First-principles data

At the r2SCAN level, interstitial Ni in a-SiN:H with 20 at.% H (charge +1, mean over cells) (remark: not checked against measurements; the glass is a bond-switching model) shows an Em (10 Å, from lowest-energy site) of 1.56 eV.